[transition-state theory on r2SCAN+rVV10] clean Ru(0001), reaction Hf(NMe2)4 → Hf(NMe2)3* + NMe2* (Hf(NMe2)4 = tetrakis(dimethylamido)hafnium) at a full inhibitor layer of 1,3-dimethylimidazol-2-ylidene (bound by IMe → C5H7N2* + ½ H2; 3.8 per nm²), less one molecule per cell,, A = 1.57 nm², P = 10 Pa (remark: not checked against measurements; from a constrained structure, not a true saddle; the final products' energy is unknown; with estimated vibrations): log10 of the site-normalized net reaction rate in s⁻¹ at 150 °C, with competing channels neglected = -56.7, log10 of the site-normalized net reaction rate in s⁻¹ at 250 °C, with competing channels neglected = -47.1, log10 of the site-normalized net reaction rate in s⁻¹ at 350 °C, with competing channels neglected = -40.6
[optB88-vdW//rev-vdW-DF2] decomposition of chemisorbed or physisorbed SiF₂I₂ to surface-bound SiFI₂ and F on Co/Si-terminated CoSi(100) (remark: not checked against measurements): reaction energy relative to isolated adsorbed species, without coadsorbate interactions = -1.05 eV
[harmonic transition-state theory on rev-vdW-DF2] reaction Rh(C2H4)(Cp)* → Rh(Cp)* + C2H4* on Al/Rh-terminated RhAl(110) (remark: this method missed its lab check on barriers; no saddle, as the path falls straight to the products): log₁₀ of the forward rate constant kf (s⁻¹) at 200 °C = 6.7, log₁₀ of the forward rate constant kf (s⁻¹) at 300 °C = 7.9, log₁₀ of the forward rate constant kf (s⁻¹) at 400 °C = 8.8, lg(k_rev/s⁻¹) at 300 °C, site-normalised, unit coverages = 2.7
[B3LYP-D4/C-PCM with no outer waters] aqueous [Pb(HO2)(OH)(H2O)2], distorted seesaw, singlet, ligand bound by 1 O, protonated at O; ligand, in any protonation state: peroxide: r(Pb–O_lig) = 2.328 Å, Pb–O(hydroxide) bond distance = 2.278 Å, r_min(Pb–O_water) = 2.648 Å, maximum Pb–O distance to coordinated water = 2.702 Å
[r²SCAN] amorphous InGaZnO₄ quenched at 3 K/ps, O atom (bonded to 1 In, 1 Ga and 1 Zn; to 1 In, 1 Ga and 2 Zn without the defect; 1.93 Å from the defect) at interstitial H (charge -1; as a hydroxyl; nearest metals Ga at 2.4 Å, Ga at 2.5 Å, Zn at 2.5 Å, Ga at 2.6 Å and In at 2.7 Å) (remark: such values missed their lab check; a learned potential made the glass; metals trap two of the electrons, and in HSE06 such forms are almost never as stable as charge +1; includes a lasting rearrangement of the glass): ¹⁷O quadrupolar coupling constant C_Q = -3.67 MHz, electric field gradient asymmetry parameter = 0.83
[PBEsol ΔSCF on HSE06 geometries] SiO2 on Si3N4, Si atom (bonded to 1 O at 1.70 Å and 1 N at 1.71 Å with an angle of 104°; 0.0 Å from the defect's centre; 0.2 Å into the amorphous Si3N4 from the interface) at a Si dangling bond (backed by two N and one O) (charge -1; 0.2 Å into the amorphous Si3N4 from the interface) in a stack (remark: atoms' shifts narrowly missed their lab check; one small model of the interface; the frozen core made Si's shifts 12% too large in test molecules): core-level shift (CLS) of Si 2p from its mean binding energy inside the pristine (defect-free) amorphous Si₃N₄ = -1.34 eV, Si 2p initial-state shift with respect to the average binding energy in the interior of the amorphous Si₃N₄ without the defect = -1.60 eV, ΔBE(Si 2p), final-state component, w.r.t. avg. BE inside defect-free a-Si₃N₄ = 0.26 eV
[RPBE] body-centered cubic W, Sb on a lattice site (remark: the same calculation in PBEsol missed its lab check): trace of the relaxation volume tensor = 3.8 Å³, dE_f/dε for biaxial strain in the (110) plane, tension positive = -83 meV/%, strain coefficient of the formation energy for uniaxial stress along [100], tension positive = -32 meV/%
[r²SCAN] zinc-blende SiGe (F-43m), Y on Si's site, an ordered alloy, charge -1 (remark: leaves out electrons in basins with no nucleus): mean Bader charge on 5 Si atoms at 4.6 Å from the defect centre = 0.34 e, mean Bader charge on 2 Si atoms at 6.2 Å from the defect centre = 0.35 e
[ωB97M(2)//PBE0-D3(BJ)] gas-phase reaction TaH5 + H2O → TaH4(OH) + H2 (remark: not checked against measurements): ΔH_rxn at 298 K = -201.9 kJ mol⁻¹
[r2SCAN on PBEsol geometries] Mo (No. 229), Mo-site Al impurity at the screw dislocation (b = 1/2⟨111⟩), 1/2⟨111⟩ dislocation, line along ⟨111⟩, one defect every 8.1 Å along the dislocation (remark: this method missed its lab check in other metals): Eb to the dislocation, positive if attractive = 0.38 eV
[r2SCAN + spin-orbit coupling] BaPdAs (No. 187), DFT-r2SCAN optimised crystal structure (remark: without dispersion, so weakly bound layers or chains may lie too far apart): average Fermi velocity = 6.84 ×10⁵ m/s
[PBE0-D3(BJ)] gas-phase reaction Pb(NEt2)4 → Pb(NEt2)3 + NEt2: interatomic distance from lead to the nitrogen atom of the leaving ligand in the reactant = 2.160 Å, Σ(Wiberg-Mayer bond orders) to the leaving ligand = 0.73, relaxed force constant of the bond that breaks = 180 N/m, net charge on the dissociating ligand in the undissociated reactant from Bader analysis = -0.43 e, electronic bond dissociation energy without fragment relaxation = 174 kJ mol⁻¹
[r2SCAN+rVV10] originally bare (101̄0) face of wurtzite-type ZnO after uptake of 4.5 HCl molecules per square nanometer, reaction HCl(g) → HCl(surface, split or whole), cell area 1.34 nm² (remark: not checked against measurements): integral reaction energy at this coverage, averaged from zero coverage = -2.27 eV, coverage-averaged reaction energy, 3.0 nm⁻² → this coverage = -2.18 eV
[PBEsol] a 6-atom Bi cluster on monolayer h-BN, unreacted with the surface (remark: the same calculation in r2SCAN+rVV10 missed its lab check; the flat form may be barely stable, or a saddle): energy of the heaped or upright form less the flat-lying form = -2.48 eV
[PBEsol ΔSCF on r2SCAN+rVV10 geometries] bare RuAl(110) surface, F atom (bonded to Al of the surface; one of 2 alike) of reacted ClF3 (split into Cl (on Al and Ru), F (on Al and Ru) and 2 × F (on Al)), surface concentration Γ = 1.00 nm⁻² (remark: not checked against measurements; other products may be lower): ΔEB(F 1s) vs. the mean for inequivalent Cl-bound F in ClF₃(g) after adding the work function Φ of the adsorbate-free surface = -4.22 eV
[RPBE on rescaled r2SCAN geometries] RhSi (P213), free-standing 0.45 nm diameter [111] nanowire, 10 atoms per repeat, as Rh5Si5, 300 K, current along the wire (remark: not checked against measurements; partly reconstructed from the ideal cut; very sensitive to the Fermi level): Sharvin conductance = 1.28 G₀, ballistic Landauer conductance per cross-sectional area G/A = 0.610 ×10¹⁵ S/m², Sharvin conductance per unit area relative to the bulk value = 5.81, (σ/τ)/(σ/τ)_bulk at equal constant τ = 7.06